First-principles data

ordered In$_{0.5}$Ga$_{0.5}$N (R3m) by PET-MAD-S 1.6 (machine-learned potential) -> lowest ω$_{opt}$(Γ) (< 0 if imaginary) 65.46 cm⁻¹
ordered Ga$_{0.25}$Al$_{0.75}$As$_{0.75}$Sb$_{0.25}$ (Pmm2) by DFT-PBEsol -> lowest ω$_{opt}$(Γ) (< 0 if imaginary) 58.39 cm⁻¹
GdO$_{2}$Sc (R$\bar{3}$m), at a pressure of 12 GPa by DFT-PBEsol -> lowest ω$_{opt}$(Γ) (< 0 if imaginary) 124.1 cm⁻¹
ordered Ta$_{0.5}$Nb$_{0.5}$Pd (P4mm) by DFT-HSE06 -> lowest ω$_{opt}$(Γ) (< 0 if imaginary) 137.6 cm⁻¹
C$_{2}$Mg (C2/m) by DFT-PBEsol -> lowest ω$_{opt}$(Γ) (< 0 if imaginary) 155.2 cm⁻¹
ordered In$_{0.25}$Al$_{0.25}$Ga$_{0.5}$Sb (Amm2) by DFT (LDA) -> lowest ω$_{opt}$(Γ) (< 0 if imaginary) 31.31 cm⁻¹
WNi2 (Immm), -2% biaxial strain in the (001) plane by SevenNet-0 (machine-learned potential) -> lowest ω$_{opt}$(Γ) (< 0 if imaginary) 140.1 cm⁻¹
IrTi (Cmcm) by MACE-MPA-0 (machine-learned potential) -> lowest ω$_{opt}$(Γ) (< 0 if imaginary) 76.98 cm⁻¹
ThSi2-type Si$_{2}$Y (I4$_{1}$/amd), +1.5% (001) biaxial strain, out-of-plane dimension fixed by PET-OMat-S (machine-learned potential) -> lowest ω$_{opt}$(Γ) (< 0 if imaginary) 91.67 cm⁻¹
CdPbS$_{3}$Sn (P3m1) by DFT-PBEsol -> lowest ω$_{opt}$(Γ) (< 0 if imaginary) 55.10 cm⁻¹
CaMgSSe (Amm2) by DFT-HSE06 -> lowest ω$_{opt}$(Γ) (< 0 if imaginary) -117.5 cm⁻¹
Ba$_{2}$CaNbO$_{6}$ (C2/m), ε_[100] = -4.5%, uniaxial by PET-MAD-S 1.6 (machine-learned potential) -> lowest ω$_{opt}$(Γ) (< 0 if imaginary) 30.91 cm⁻¹
AsCd$_{4}$CsP$_{2}$ (P4/mmm), lattice parameters set to CsMg$_{4}$P$_{2}$As values by SG4 -> lowest ω$_{opt}$(Γ) (< 0 if imaginary) 42.14 cm⁻¹
BiO$_{6}$PbPt (P312) by BLYP -> lowest ω$_{opt}$(Γ) (< 0 if imaginary) 57.02 cm⁻¹
SrAl2S4 (I422) by PET-OMat-S (machine-learned potential) -> lowest ω$_{opt}$(Γ) (< 0 if imaginary) 57.18 cm⁻¹
BaSI (Immm) by DFT-PBEsol -> lowest ω$_{opt}$(Γ) (< 0 if imaginary) 41.46 cm⁻¹, relative permittivity ε$_{r}$ (electronic contribution, averaged over directions) 4.099, average lattice thermal conductivity at 300 K 1.812 W/m·K, orientation-averaged phonon thermal conductivity at 300 K for isotopically pure material 1.812 W/m·K, direction-averaged n(0) 2.025
AgAu$_{2}$Mo (P4/mmm) by DFT-PBEsol -> lowest ω$_{opt}$(Γ) (< 0 if imaginary) 77.05 cm⁻¹
O$_{4}$SnTi (I4$_{1}$/amd) by DFT-r2SCAN -> lowest ω$_{opt}$(Γ) (< 0 if imaginary) -124.1 cm⁻¹
Sn2PtS4Se2 (C2/m) by PET-MAD-S 1.6+D3(BJ) (machine-learned potential) -> lowest ω$_{opt}$(Γ) (< 0 if imaginary) 57.65 cm⁻¹
AgBaCuGeSn (Imm2) by DFT-HSE06 -> lowest ω$_{opt}$(Γ) (< 0 if imaginary) 35.69 cm⁻¹
AsIn$_{6}$N$_{4}$P (P3m1) by DFT-PBEsol -> lowest ω$_{opt}$(Γ) (< 0 if imaginary) 28.92 cm⁻¹
zincblende Si$_{0.5}$Ge$_{0.5}$, +2.4% (110) biaxial strain, out-of-plane dimension fixed by DFT-PBEsol -> lowest ω$_{opt}$(Γ) (< 0 if imaginary) 382.1 cm⁻¹
CLYC (Cl$_{6}$Cs$_{2}$LiY) by DFT-PBEsol -> lowest ω$_{opt}$(Γ) (< 0 if imaginary) 42.45 cm⁻¹
Sb2O5 (Fdd2), +2% biaxial strain in the (001) plane by DFT-r2SCAN -> lowest ω$_{opt}$(Γ) (< 0 if imaginary) 91.39 cm⁻¹, relative permittivity ε$_{r}$ (electronic contribution, averaged over directions) 4.063, direction-averaged n(0) 2.016 [experimental value: unstrained Sb2O5 (C2/c): refractive index 2 (at 589 nm)]
Se$_{3}$TaTeW (P3m1), applied [0001]–[1$\bar{1}$00] shear of +3% by rVV10 -> lowest ω$_{opt}$(Γ) (< 0 if imaginary) 16.48 cm⁻¹
Al$_{7}$As$_{2}$P$_{2}$Sb$_{3}$ (I$\bar{4}$m2) by PET-MAD-S 1.6 (machine-learned potential) -> lowest ω$_{opt}$(Γ) (< 0 if imaginary) 48.97 cm⁻¹, average lattice thermal conductivity at 300 K 26.36 W/m·K, phonon thermal conductivity κ$_{ph}$ in the plane normal to c at 300 K 32.44 W/m·K, orientation-averaged phonon thermal conductivity at 300 K for isotopically pure material 26.69 W/m·K
ordered LuSBr$_{0.5}$I$_{0.5}$ (Pmm2) by rVV10 -> lowest ω$_{opt}$(Γ) (< 0 if imaginary) 43.89 cm⁻¹
HfS$_{6}$SnZr (Cm), +2% isotropic strain within the (001) plane by r2SCAN+D3(BJ) -> lowest ω$_{opt}$(Γ) (< 0 if imaginary) 50.97 cm⁻¹
Ag$_{2}$BaSSiTe$_{3}$ (Cm) by DFT-PBEsol -> lowest ω$_{opt}$(Γ) (< 0 if imaginary) 12.10 cm⁻¹
AgS$_{4}$TiY (Imma) by DFT-PBEsol -> lowest ω$_{opt}$(Γ) (< 0 if imaginary) -70.19 cm⁻¹
AgRhRuZr (F$\bar{4}$3m) by DFT-HSE06 -> lowest ω$_{opt}$(Γ) (< 0 if imaginary) 131.8 cm⁻¹
Ge$_{3}$SeTe$_{2}$ (P3m1), +2.4% (0001) biaxial strain, out-of-plane dimension fixed by DFT (LDA) -> lowest ω$_{opt}$(Γ) (< 0 if imaginary) 55.12 cm⁻¹